First-principles data

r²SCAN run on Au₄InSn₁₂ (Im3̄) finished: unscreened Drude plasma energy = 3.55 eV, lowest plasmon frequency = 12.36 eV, quasi-static Q_LSPR (−ε_1/ε_2) at 633 nm = 0.43, absorptance averaged over the solar spectrum in the opaque limit = 29 %, visible light transmittance of a 10 nm film = 13 %, mean imaginary part of the interband dielectric function from 800 to 2500 nm = 67
r²SCAN run on Sc₂RhGa₈ (P4/mmm) finished: unscreened Drude plasma energy = 5.21 eV, smallest principal value of unscreened ħω_p = 4.12 eV, lowest plasmon frequency = 14.76 eV, quasi-static Q_LSPR (−ε_1/ε_2) at 633 nm = 0.07, absorptance averaged over the solar spectrum in the opaque limit = 36 %, visible light transmittance of a 10 nm film = 15 %
r²SCAN run on MgFeRh (P4/nmm) finished: unscreened Drude plasma energy = 4.79 eV, smallest principal value of unscreened ħω_p = 4.70 eV, lowest plasmon frequency = 9.11 eV, absorptance averaged over the solar spectrum in the opaque limit = 42 %, visible light transmittance of a 10 nm film = 20 %, hyperbolic spectral bandwidth Δ(ħω) = 0.00 eV
r²SCAN run on AgAu₂Sn₈ (C2/m) finished: unscreened Drude plasma energy = 5.89 eV, smallest principal value of unscreened ħω_p = 5.13 eV, lowest plasmon frequency = 12.55 eV, quasi-static Q_LSPR (−ε_1/ε_2) at 633 nm = 0.94, absorptance averaged over the solar spectrum in the opaque limit = 20 %, visible light transmittance of a 10 nm film = 13 %